Simulation summary

* Ti$_{2}$Ta$_{4}$Nb in P$\bar{1}$, (010) surface, 6.1 Å film: DFT-PBEsol density of states within about 0.2 eV of the Fermi level 1.421 states/eV per atom
* Ti$_{3}$IrO in Cmcm, $\mathrm{Ru_{Ir}}$, 1 in 6: DFT-PBEsol density of states within about 0.4 eV of the Fermi level 0.667 states/eV per atom
* MgHfZrPd in P4mm: PET-OMAD-S (machine-learned potential) volume 19.4 Å³/atom
* RuP3 in P-1, Sn substituting for P (site 4 of 6), 1 in 36: PET-OMAD-S (machine-learned potential) substitution energy 2.10 eV
* ordered Rb$_{2}$S$_{0.5}$Te$_{0.5}$ in R$\bar{3}$m: DFT-PBEsol elastic constant C44 7.41 GPa, Poisson's ratio (Hill average) 0.319, longitudinal speed of sound in a polycrystal 2.700 km/s, transverse speed of sound in a polycrystal 1.393 km/s, elastic Debye temperature 132.0 K
* MgNi2Si2 in I4/mmm, In substituting for Si, 1 in 10: TM (remark: doubtful: it includes the strain energy of another functional's geometry) substitution energy 1.73 eV
* Ta3NbN4O4 in C2: SevenNet-l3i5 (machine-learned potential) shear modulus (Hill average) 50.91 GPa, Young's modulus (Hill average) 141.1 GPa, highest zone-centre vibration of the computed cell 850.2 cm⁻¹, energy of mixing from TaNO and NbNO in the I41md structure 0.039 meV/atom, Poisson's ratio (Hill average) 0.385, longitudinal speed of sound in a polycrystal 5.915 km/s
* delta′-NbN, $\mathrm{Se_{N}}$, 1 in 18: DFT (r2SCAN) density of states within about 0.4 eV of the Fermi level 0.204 states/eV per atom
* Co$_{7}$Ge in Pmm2, $\mathrm{Co_{Ge}}^{0}$, 32-atom cell: PBEsol+DMFT largest lasting moment of a d shell in the paramagnet 0.739 μB, largest instantaneous moment of a d shell 1.620 μB
* HfMn2P2, (100) film, about 8 Å thick (on the ordered crystal's own axes), with Re for the outermost Mn: HISS density of states within about 0.2 eV of the Fermi level 0.408 states/eV per atom
* Pb$_{4}$Ti$_{2}$ZrSnO$_{12}$ in Fmm2: DFT (LDA) (remark: doubtful: it includes the strain energy of another functional's geometry) energy of formation -2.36 eV/atom
* BaZnGa in P$\bar{6}$m2, $\mathrm{Zn_{i}}^{0}$, 24-atom cell: DFT (r2SCAN) density of states within about 0.4 eV of the Fermi level 0.674 states/eV per atom